According to r2SCAN, MgSSeY in Pmmn, #59 (nonmagnetic calculation) has a crystallographic density D_x of 4.48 g cm⁻³, a cohesive energy of 4.61 eV atom⁻¹ and a D(E_F) of 0.28 per eV per atom.

At the Ziman's formula (on r²SCAN's electron-phonon coupling, with PBEsol's spin-orbit correction) level, Sc4As3Te in R-3m (spin-orbit: if heavy) shows a r2SCAN phonon-limited temperature coefficient of resistivity α at room temperature with any correction for spin-orbit coupling of 0.383 % per K.